ωB97M(2)//PBE0-D3(BJ) predicts that the gas-phase reaction Hf(MeCp)(NMe2)3 → Hf(MeCp)H(NMe2)2 + MeN=CH2 (remark: not checked against measurements) has a ΔH‡ (298 K), one step of 189.2 kJ mol⁻¹.
ωB97M(2)//PBE0-D3(BJ) gives the gas-phase reaction TiMe4 + H2O → TiMe3(OH) + CH4 (remark: not checked against measurements; the barrier from the reactants' complex may be much higher) a Δ‡H (one step, 298 K, from separated reactants) of 8.6 kJ mol⁻¹.
ωB97M-V//PBE0-D3(BJ) gives the gas-phase reaction SiH2(NEt2)2 → Si(NEt2)2 + H2 (remark: this method missed its lab check) a ΔH‡ (298 K), one step of 296.7 kJ mol⁻¹, a single-step barrier height in Gibbs free energy at 298 K and 1 bar of 298 kJ mol⁻¹, a single-step barrier height in Gibbs free energy at 500 K and 1 bar of 298 kJ mol⁻¹ and a single-step barrier height in Gibbs free energy at 700 K and 1 bar of 299 kJ mol⁻¹.
CCSD(T)//ωB97M-V predicts that the gas-phase reaction RhCp(chd) + NH3 → Rh(NH2)(chd) + CpH (chd: 1,3-cyclohexadiene) (remark: not checked against measurements; the saddle lies below the separated products; the barrier from the reactants' complex may be much higher) has a Δ‡H (one step, 298 K, from separated reactants) of 169.2 kJ mol⁻¹.
ωB97M-V//ωB97X-D3(BJ) (ωB97X-V for some structures) gives the gas-phase reaction MoO2Br2 + SiH(NH2)3 → MoH(O)(OSi(NH2)3)Br2 (second reactant: a molecular model of a hydride on nitride; surface modeled: silicon nitride) (remark: not checked against measurements; another of the model's groups binds in the highest saddle, which may lie too low) an activation enthalpy ΔH‡ at 298 K for the singlet pathway from isolated reactants of 17.9 kJ mol⁻¹.
r2SCAN-D4//ωB97X-D3(BJ) gives the gas-phase reaction HfCpCl3 + Si(OCH3)(OSiH3)3 → Hf(OSi(OSiH3)3)Cl3 + cyclo[CH(CH3)CHCHCHCH] (second reactant: a molecular model of a methoxy group; surface modeled: silica) (remark: not checked against measurements; another of the model's groups binds in the highest saddle, which may lie too low) an activation enthalpy ΔH‡ at 298 K for the singlet pathway from isolated reactants of 216.9 kJ mol⁻¹.
PW6B95-D3(BJ)//ωB97X-D3(BJ) predicts that the gas-phase reaction Al(CH3CH(CH3)O)(CH3)2 + SiH3OSiOSiH3 → Al(Si(CH3)(OSiH3)2)(CH3CH(CH3)O)(CH3) (second reactant: a molecular model of a twofold Si, which is a silylene; surface modeled: silica) (remark: not checked against measurements) has an activation enthalpy ΔH‡ at 298 K for the singlet pathway from isolated reactants of -35.1 kJ mol⁻¹.
ωB97M(2)//PBE0-D3(BJ) gives the gas-phase reaction CH3OH → HCHO + H2 (remark: the same calculation in ωB97M-V missed its lab check on main-group barriers) an enthalpy of activation at 298 K for a single step of 377.9 kJ mol⁻¹.
ωB97M(2)//PBE0-D3(BJ) gives the gas-phase reaction GaH2(NHMe) → GaH + MeNH2 (remark: not checked against measurements) a ΔH‡ (298 K), one step of 264.1 kJ mol⁻¹.
PBE0-D3(BJ) predicts that the gas-phase reaction Zr(MeCp)2Me(OMe) + HF → Zr(MeCp)2MeF + MeOH (remark: not checked against measurements; the reactants first form a complex; the barrier from the reactants' complex may be much higher) has a Δ‡H (one step, 298 K, from separated reactants) of -30.9 kJ mol⁻¹ and an activation entropy ΔS‡ at 298 K and 1 bar, elementary step, referenced to the isolated reactants of -157 J/(mol K).
PBE0-D3(BJ) gives the gas-phase reaction Co(MeCp)(cod) + NH3 → Co(NH2)(cod) + MeCpH (cod: 1,5-cyclooctadiene) (remark: not checked against measurements; the products need a change of spin; the barrier from the reactants' complex may be much higher) a Δ‡H (one step, 298 K, from separated reactants) of 194.8 kJ mol⁻¹ and an activation entropy ΔS‡ at 298 K and 1 bar, elementary step, referenced to the isolated reactants of -137 J/(mol K).
ωB97M-V//PBE0-D3(BJ) gives the gas-phase reaction V(NiPr2)4 → V(NHiPr)(NiPr2)3 + propene (remark: not checked against measurements) a ΔH‡ (298 K), one step of 298.0 kJ mol⁻¹, a single-step barrier height in Gibbs free energy at 298 K and 1 bar of 299 kJ mol⁻¹, a single-step barrier height in Gibbs free energy at 500 K and 1 bar of 300 kJ mol⁻¹ and a single-step barrier height in Gibbs free energy at 700 K and 1 bar of 302 kJ mol⁻¹.
ωB97M-V//PBE0-D3(BJ) gives the gas-phase reaction Ge(NMe2)4 → GeH(NMe2)3 + MeN=CH2 (remark: not checked against measurements) a ΔH‡ (298 K), one step of 309.6 kJ mol⁻¹, a single-step barrier height in Gibbs free energy at 298 K and 1 bar of 307 kJ mol⁻¹, a single-step barrier height in Gibbs free energy at 500 K and 1 bar of 305 kJ mol⁻¹ and a single-step barrier height in Gibbs free energy at 700 K and 1 bar of 302 kJ mol⁻¹.
CCSD(T)//PBE0-D3(BJ) predicts that the gas-phase reaction ZnCl(NHiPr) → ZnHCl + HN=CMe2 (remark: not checked against measurements) has a ΔH‡ (298 K), one step of 159.1 kJ mol⁻¹.
PBE0-D3(BJ)//ωB97X-D3(BJ) (ωB97X-V for some structures) gives the gas-phase reaction MoOF4 + Si(OH)(OSiH3)3 → Mo(OSi(OSiH3)3)(OH)F4 (second reactant: a molecular model of a lone silanol; surface modeled: silica) (remark: not checked against measurements) an activation enthalpy ΔH‡ at 298 K for the singlet pathway from isolated reactants of 76.4 kJ mol⁻¹.
PBE0-D3(BJ) predicts that the gas-phase reaction RuCp(allyl)(CO) + NH3 → Ru(allyl)(NH2)(CO) + CpH (remark: not checked against measurements; the saddle lies below the separated products; the barrier from the reactants' complex may be much higher) has a Δ‡H (one step, 298 K, from separated reactants) of 167.0 kJ mol⁻¹ and an activation entropy ΔS‡ at 298 K and 1 bar, elementary step, referenced to the isolated reactants of -152 J/(mol K).